PBE run on rhombohedral Tm₂Ir₅B₂ [R3̄m] finished: bulk modulus = 222 GPa
r²SCAN run on rhombohedral MgFeS₂ [R3̄m] finished: bulk modulus = 86 GPa
r²SCAN run on cubic CaIr [Pm3̄m] finished: bulk modulus = 95 GPa
r²SCAN run on tetragonal EuIr₂GeAs [P4/nmm] finished: bulk modulus = 106 GPa
r²SCAN run on cubic Cs₂AgBiF₆ [Fm3̄m] finished: bulk modulus = 43 GPa
PBE run on rhombohedral GdCuO₂ [R3̄m] finished: bulk modulus = 111 GPa
r²SCAN run on trigonal CsP₂N₃F₂ [P31m] finished: bulk modulus = 38 GPa
r2SCAN+rVV10 run on Bi2ZnO6 [P42/mnm] finished: bulk modulus = 152 GPa
r²SCAN run on tetragonal TaMo₂Si₆ [I4/mmm] finished: bulk modulus = 209 GPa
r2SCAN+rVV10 run on hexagonal Rb3Bi [P63/mmc] finished: bulk modulus = 11 GPa
r²SCAN run on WMnB [Pnma] finished: bulk modulus = 309 GPa
r2SCAN+rVV10 run on KBaAu3Sb2 [R-3m] finished: bulk modulus = 29 GPa
r2SCAN+rVV10 run on monoclinic Cs₂BiSbO₄ [C2] finished: bulk modulus = 28 GPa
r²SCAN run on cubic ZrRu₃B [Pm3̄m] finished: bulk modulus = 252 GPa
r2SCAN+rVV10 run on orthorhombic KAgO₂ [Imma] finished: bulk modulus = 76 GPa
r2SCAN+rVV10 run on Eu2CoO4 [I4/mmm] finished: bulk modulus = 180 GPa
r²SCAN run on CuPdF6 [P-1] finished: bulk modulus = 44 GPa
r²SCAN run on hexagonal NbVNi₂Sn₂ [P6₃/mmc] finished: bulk modulus = 156 GPa
r2SCAN+rVV10 run on CdSi4P4Te [P21/m] finished: bulk modulus = 32 GPa
r2SCAN+rVV10 run on tetragonal KCu₃O₄ [P4/mmm] finished: bulk modulus = 66 GPa
r²SCAN run on KTa(AsO4)2 [R-3] finished: bulk modulus = 17 GPa
r²SCAN run on cubic TlMgCl₃ [Pm3̄m] finished: bulk modulus = 38 GPa
r²SCAN run on hexagonal HfNiGe [P6₃mc] finished: bulk modulus = 157 GPa
r²SCAN run on hexagonal HfTaV₃W [P6₃mc] finished: bulk modulus = 201 GPa